{"compound": "Mg2Sn2Se3Te", "space_group": "Cm", "system": "-3% biaxial strain in the (100) plane", "method": "CAM-B3LYP", "theoretical band-gap energy [eV]": 2.53}